Simulation summary

Q: What does r2SCAN+rVV10 give for CsMgCl3 [P63/mmc]?
A: The D_calc is 3.19 g/cm³, the decomposition energy ΔEd (compound minus competing phases) is -26 meV per atom and the cohesive energy of the solid is 3.66 eV/atom.
Experimentally, it has a density of 3.07 g/cm³ (hexagonal, CsNiCl3 type, single crystal, directly measured density).

Q: What does r2SCAN+rVV10 give for BaPdAs [P213]?
A: The D_calc is 6.88 g/cm³, the decomposition energy ΔEd (compound minus competing phases) is -34 meV per atom, the cohesive energy of the solid is 4.31 eV/atom and the Fermi-level density of states is 0.29 per eV per atom.